First-principles data

compound  symmetry  case  method  remark  result
Ru2Sr3O5Br2  #139  +3% equibiaxial strain in (001), other strain components zero  PET-OMAD-S (machine-learned potential)  -  E(ε) − E(0) 11.55 meV/atom; average in-plane stress (σxx + σyy)/2 (tensile > 0) 3.344 GPa
Ge4P2BrCl  -  2D form, uniaxially strained in-plane by +6%, normal to a shortest lattice vector, remaining dimensions unchanged  PET-OMAD-S (machine-learned potential)  -  E(ε) − E(0) 7.247 meV/atom; uniaxial stress as force per unit width (positive for tension) 1.763 N/m
Zr2HfPb3O9  #156  (0001) biaxial strain, ε = -1.5%  SevenNet-l3i5 (machine-learned potential)  -  E(ε) − E(0) 5.138 meV/atom; average in-plane stress (σxx + σyy)/2 (tensile > 0) -3.672 GPa
TaAlSe2Te2  -  2D form, uniaxial Δa/a0 = +3%, with a the shortest lattice vector  PBEsol  doubtful  E(ε) − E(0) 3.323 meV/atom
CdMg3O4  Cm  +1.8% shear strain between [010] and [001]  WC  -  E(ε) − E(0) 0.423 meV/atom; shear stress 0.593 GPa
ZnO  #216  +2% equibiaxial strain in (111), other strain components zero  PBE  doubtful  E(ε) − E(0) 7.184 meV/atom
SnZrS4  -  2D form, uniaxially strained in-plane by +2%, normal to a shortest lattice vector, remaining dimensions unchanged  PBE  -  E(ε) − E(0) 2.576 meV/atom; uniaxial stress as force per unit width (positive for tension) 1.071 N/m
m-ZrO2  -  (001) biaxial strain, ε = +1.5%  PBE  -  E(ε) − E(0) 5.719 meV/atom; average in-plane stress (σxx + σyy)/2 (tensile > 0) 5.237 GPa
Zn5Cu4Ni  #123  +1.6% equibiaxial strain in (001), other strain components zero  PBE  doubtful  E(ε) − E(0) 4.529 meV/atom
Al3Ag2Co  #156  -3% uniaxial deformation along [1-100]  MACE-MPA-0 (machine-learned potential)  -  E(ε) − E(0) 4.308 meV/atom; σ (uniaxial, tension positive) -2.960 GPa
Ti3HfN4  #12  (100) biaxial strain, ε = +1.2%  GFN1-xTB (tight binding)  -  E(ε) − E(0) 3.634 meV/atom; average in-plane stress (σxx + σyy)/2 (tensile > 0) 4.240 GPa
MoWNb  #42  +3.6% equibiaxial strain in (001), other strain components zero  PET-OMat-S (machine-learned potential)  -  E(ε) − E(0) 64.52 meV/atom; average in-plane stress (σxx + σyy)/2 (tensile > 0) 15.93 GPa